DFT results

amorphous In-Zn oxide (In:Zn = 2:1), In atom (bonded to 6 O; 3.72 Å from the defect) at interstitial H (charge -1; as H on metal; nearest metals In at 1.9 Å, In at 2.0 Å, Zn at 2.9 Å, In at 3.1 Å and In at 3.1 Å) by LAK on r²SCAN geometries (remark: such values missed their lab check, which had only other elements; a learned potential made the glass; usually not the lowest form at this charge; the sign means little, as η is near 1) => ¹¹⁵In NMR quadrupolar coupling parameter C_Q 198 MHz
amorphous In-Zn-O with In:Zn = 1:5, In atom (bonded to 4 O; to 5 O without the defect; 2.57 Å from the defect) at an O vacancy (charge 0; the missing O was bonded to 1 In and 3 Zn; nearest metals Zn at 1.7 Å, Zn at 1.9 Å, Zn at 2.0 Å, In at 2.6 Å and Zn at 3.1 Å) by HSE06 on r²SCAN geometries (remark: such values missed their lab check, which had only other elements; a learned potential made the glass; it may ionize in a larger cell) => ¹¹⁵In NMR quadrupolar coupling parameter C_Q 338 MHz
amorphous In-Ga-Zn-O (In:Ga:Zn = 2:1:2), In atom (bonded to 4 O; 3.77 Å from the defect) at an O vacancy with one H 2.2 Å away (charge -1; as H on metal; the missing O was bonded to 1 In and 3 Zn; the metals nearest to the vacant site are Zn at 1.5 Å, In at 1.9 Å, Zn at 2.4 Å, Zn at 2.5 Å and Zn at 3.7 Å) by HSE06 on r²SCAN geometries (remark: such values missed their lab check, which had only other elements; a learned potential made the glass; metals trap two of the electrons, and in HSE06 such forms are almost never as stable as charge +1) => ¹¹⁵In NMR quadrupolar coupling parameter C_Q -261 MHz
amorphous In-Zn-O with In:Zn = 1:2, In atom (bonded to 6 O at 2.12 to 2.53 Å), defect-free, quenched sample 3 by r²SCAN with semicore states (remark: such values missed their lab check, which had only other elements; a learned potential made the glass) => ¹¹⁵In NMR quadrupolar coupling parameter C_Q 166 MHz
amorphous In-Ga-Zn-O (In:Ga:Zn = 5:1:6), In atom (bonded to 5 O; 3.78 Å from the defect) at an O vacancy holding one H (charge -1; as H on metal; the missing O was bonded to 2 In and 2 Zn; nearest metals Zn at 2.0 Å, In at 2.0 Å, Zn at 2.2 Å, In at 2.4 Å and Zn at 3.1 Å) by r²SCAN (remark: such values missed their lab check, which had only other elements; a learned potential made the glass; it may ionize in a larger cell; metals trap two of the electrons, and in HSE06 such forms are almost never as stable as charge +1; the sign means little, as η is near 1) => ¹¹⁵In NMR quadrupolar coupling parameter C_Q -265 MHz, electric-field-gradient (EFG) asymmetry η 0.99
amorphous In-Ga-O with In:Ga = 1:2, In atom (bonded to 6 O at 2.02 to 2.43 Å), defect-free, quenched sample 3 by r²SCAN with semicore states (remark: such values missed their lab check, which had only other elements; a learned potential made the glass) => ¹¹⁵In NMR quadrupolar coupling parameter C_Q -244 MHz
InGaZnO4 (amorphous, quench rate = 270 K/ps), In atom (bonded to 6 O; 3.64 Å from the defect) at an O vacancy with one H 4.0 Å away (charge +1; as H on metal; the missing O was bonded to 1 In and 2 Zn; the metals nearest to the vacant site are Zn at 1.8 Å, In at 2.2 Å, Zn at 2.3 Å, In at 2.8 Å and Ga at 3.1 Å) by LAK on r²SCAN geometries (remark: such values missed their lab check, which had only other elements; a learned potential made the glass; includes a lasting rearrangement of the glass; the sign means little, as η is near 1) => ¹¹⁵In NMR quadrupolar coupling parameter C_Q -171 MHz
amorphous In-Ga-O with In:Ga = 1:5, In atom (bonded to 6 O; 2.71 Å from the defect) at interstitial H (charge +1; as a hydroxyl; nearest metals Ga at 2.5 Å, Ga at 2.6 Å, In at 2.7 Å, Ga at 3.2 Å and Ga at 3.4 Å) by HSE06 on r²SCAN geometries (remark: such values missed their lab check, which had only other elements; a learned potential made the glass; includes a lasting rearrangement of the glass) => ¹¹⁵In NMR quadrupolar coupling parameter C_Q 142 MHz
amorphous In-Ga-Zn-O (In:Ga:Zn = 3:1:2), In atom (bonded to 6 O; 3.51 Å from the defect) at an O vacancy holding one H (charge -1; as H on metal; the missing O was bonded to 1 In and 3 Zn; nearest metals Zn at 1.7 Å, Zn at 1.9 Å, In at 2.0 Å, Zn at 2.1 Å and Zn at 3.3 Å) by HSE06 on r²SCAN geometries (remark: such values missed their lab check, which had only other elements; a learned potential made the glass; it may ionize in a larger cell; metals trap two of the electrons, and in HSE06 such forms are almost never as stable as charge +1) => ¹¹⁵In NMR quadrupolar coupling parameter C_Q -358 MHz
amorphous In-Zn-O with In:Zn = 5:1, In atom (bonded to 5 O; 3.99 Å from the defect) at interstitial H (charge -1; as H on metal; nearest metals In at 1.9 Å, In at 2.0 Å, In at 2.9 Å, Zn at 3.1 Å and Zn at 3.4 Å) by r²SCAN (remark: such values missed their lab check, which had only other elements; a learned potential made the glass; usually not the lowest form at this charge; the sign means little, as η is near 1) => ¹¹⁵In NMR quadrupolar coupling parameter C_Q 144 MHz, electric-field-gradient (EFG) asymmetry η 0.92
amorphous In-Ga-Zn oxide (In:Ga:Zn = 3:1:1), In atom (bonded to 5 O at 2.06 to 2.18 Å), defect-free, quenched sample 6 by LAK on r²SCAN geometries (remark: such values missed their lab check, which had only other elements; a learned potential made the glass) => ¹¹⁵In NMR quadrupolar coupling parameter C_Q 108 MHz
amorphous In-Zn-O with In:Zn = 1:1, In atom (bonded to 5 O; 3.93 Å from the defect) at interstitial H (charge -1; as H on metal; nearest metals Zn at 1.7 Å, In at 1.9 Å, Zn at 2.9 Å, Zn at 3.3 Å and Zn at 3.4 Å) by HSE06 on r²SCAN geometries (remark: such values missed their lab check, which had only other elements; a learned potential made the glass; usually not the lowest form at this charge; includes a lasting rearrangement of the glass) => ¹¹⁵In NMR quadrupolar coupling parameter C_Q -177 MHz
amorphous In-Ga-O with In:Ga = 1:1, In atom (bonded to 6 O; to 5 O without the defect; 3.90 Å from the defect) at an O vacancy with one H 3.3 Å away (charge -1; as H on metal; the missing O was bonded to 1 In and 2 Ga; the metals nearest to the vacant site are In at 1.5 Å, Ga at 1.7 Å, Ga at 2.7 Å, Ga at 3.5 Å and In at 3.7 Å) by r²SCAN (remark: such values missed their lab check, which had only other elements; a learned potential made the glass; metals trap two of the electrons, and in HSE06 such forms are almost never as stable as charge +1) => ¹¹⁵In NMR quadrupolar coupling parameter C_Q 242 MHz, electric-field-gradient (EFG) asymmetry η 0.26
amorphous In-Ga-Zn-O (In:Ga:Zn = 3:2:1), In atom (bonded to 5 O; 3.87 Å from the defect) at interstitial H (charge +1; as a hydroxyl; nearest metals In at 2.6 Å, In at 2.6 Å, Ga at 2.6 Å, Ga at 2.7 Å and In at 3.0 Å) by HSE06 on r²SCAN geometries (remark: such values missed their lab check, which had only other elements; a learned potential made the glass) => ¹¹⁵In NMR quadrupolar coupling parameter C_Q 238 MHz
amorphous In2O3, In atom (bonded to 6 O at 2.15 to 2.30 Å), defect-free, quenched sample 5 by LAK on r²SCAN geometries (remark: such values missed their lab check, which had only other elements; a learned potential made the glass) => ¹¹⁵In NMR quadrupolar coupling parameter C_Q -88 MHz
amorphous In-Ga oxide (In:Ga = 3:1), In atom (bonded to 6 O; 3.49 Å from the defect) at interstitial H (charge -1; as a hydroxyl; nearest metals In at 2.6 Å, In at 2.6 Å, In at 2.9 Å, In at 3.2 Å and In at 3.5 Å) by HSE06 on r²SCAN geometries (remark: such values missed their lab check, which had only other elements; a learned potential made the glass; metals trap two of the electrons, and in HSE06 such forms are almost never as stable as charge +1) => ¹¹⁵In NMR quadrupolar coupling parameter C_Q 285 MHz
amorphous In-Ga-Zn-O (In:Ga:Zn = 2:1:1), In atom (bonded to 5 O and 1 H; to 6 O without the defect; 1.97 Å from the defect) at an O vacancy holding one H (charge +1; as H on metal; the missing O was bonded to 1 In, 2 Ga and 1 Zn; nearest metals Ga at 1.8 Å, Zn at 1.8 Å, In at 2.2 Å, Ga at 2.9 Å and In at 3.7 Å) by LAK on r²SCAN geometries (remark: such values missed their lab check, which had only other elements; a learned potential made the glass) => ¹¹⁵In NMR quadrupolar coupling parameter C_Q 223 MHz
amorphous In-Ga-Zn oxide (In:Ga:Zn = 2:1:3), In atom (bonded to 6 O at 2.08 to 2.30 Å), defect-free, quenched sample 6 by r²SCAN with semicore states (remark: such values missed their lab check, which had only other elements; a learned potential made the glass) => ¹¹⁵In NMR quadrupolar coupling parameter C_Q -255 MHz
amorphous In-Ga-Zn-O (In:Ga:Zn = 1:3:2), In atom (with a share of the trapped electrons; neighbours O at 2.12, 2.14, 2.21 and 2.33 Å; nearest metal In at 2.91 Å; 1.77 Å from the defect) at an O vacancy (charge 0; the missing O was bonded to 2 In and 1 Ga; nearest metals In at 1.3 Å, In at 1.8 Å, Ga at 2.9 Å, Zn at 3.3 Å and Zn at 3.5 Å) by HSE06 on r²SCAN geometries (remark: such values missed their lab check, which had only other elements; a learned potential made the glass) => ¹¹⁵In NMR quadrupolar coupling parameter C_Q -204 MHz, electric-field-gradient (EFG) asymmetry η 0.75
amorphous In-Ga-O with In:Ga = 2:1, In atom (bonded to 5 O at 2.04 to 2.28 Å), defect-free, quenched sample 8 by LAK on r²SCAN geometries (remark: such values missed their lab check, which had only other elements; a learned potential made the glass) => ¹¹⁵In NMR quadrupolar coupling parameter C_Q -184 MHz
amorphous In-Ga-Zn-O (In:Ga:Zn = 1:1:4), In atom (bonded to 5 O at 2.09 to 2.21 Å), defect-free, quenched sample 5 by r²SCAN with semicore states (remark: such values missed their lab check, which had only other elements; a learned potential made the glass) => ¹¹⁵In NMR quadrupolar coupling parameter C_Q 278 MHz
amorphous In-Ga-Zn oxide (In:Ga:Zn = 4:1:1), In atom (bonded to 6 O; 2.31 Å from the defect) at an O vacancy (charge +2; the missing O was bonded to 4 In; nearest metals In at 2.0 Å, In at 2.3 Å, In at 2.5 Å, In at 2.6 Å and In at 3.1 Å) by LAK on r²SCAN geometries (remark: such values missed their lab check, which had only other elements; a learned potential made the glass; includes a lasting rearrangement of the glass) => ¹¹⁵In NMR quadrupolar coupling parameter C_Q 183 MHz
amorphous In-Ga-Zn-O (In:Ga:Zn = 1:2:1), In atom (bonded to 6 O at 2.10 to 2.35 Å), defect-free, quenched sample 5 by LAK on r²SCAN geometries (remark: such values missed their lab check, which had only other elements; a learned potential made the glass) => ¹¹⁵In NMR quadrupolar coupling parameter C_Q -197 MHz
amorphous In-Ga-Zn-O (In:Ga:Zn = 2:3:1), In atom (bonded to 6 O; 2.64 Å from the defect) at an O vacancy (charge +2; the missing O was bonded to 2 In, 1 Ga and 1 Zn; nearest metals In at 2.3 Å, In at 2.6 Å, Zn at 2.7 Å, Ga at 2.7 Å and In at 3.4 Å) by HSE06 on r²SCAN geometries (remark: such values missed their lab check, which had only other elements; a learned potential made the glass) => ¹¹⁵In NMR quadrupolar coupling parameter C_Q 225 MHz
amorphous In-Ga-Zn-O (In:Ga:Zn = 1:4:1), In atom (bonded to 5 O; 3.39 Å from the defect) at an O vacancy holding two H (charge 0; as two H on metals; the missing O was bonded to 1 In, 1 Ga and 1 Zn; nearest metals Zn at 2.1 Å, Ga at 2.2 Å, In at 2.6 Å, Ga at 2.8 Å and Zn at 3.1 Å) by LAK on r²SCAN geometries (remark: such values missed their lab check, which had only other elements; a learned potential made the glass) => ¹¹⁵In NMR quadrupolar coupling parameter C_Q 311 MHz
amorphous In-Ga-Zn-O (In:Ga:Zn = 10:1:1), In atom (bonded to 5 O; 2.76 Å from the defect) at an O vacancy (charge +2; the missing O was bonded to 4 In; nearest metals In at 2.2 Å, In at 2.4 Å, In at 2.7 Å, In at 2.8 Å and In at 3.5 Å) by LAK on r²SCAN geometries (remark: such values missed their lab check, which had only other elements; a learned potential made the glass) => ¹¹⁵In NMR quadrupolar coupling parameter C_Q 321 MHz